Compound; Symmetry; Case; Method; Result
Y₂AgSiAs(01-15) surface; R3m; -; r²SCAN; specific surface energy 0.97 J/m²
NaBiSiO5; C2/c; (001) surface; r²SCAN; specific surface energy 0.98 J/m²
Ra₂TeO₅; Pnma; -; PBEsol; volume 16.2 Å³ per atom
koechlinite (Bi₂MoO₆); -; -; HSE06 with spin-orbit coupling where it matters, at 300 K; HSE06 electron DOS mass 1.76 m₀